Computed values

With r2SCAN, we obtain for CaHf2F11 (Ibam) an average Bader volume of Ca of 11.4 Å3, an average Bader volume of Hf of 9.6 Å3 and an average Bader volume of F of 14.9 Å3.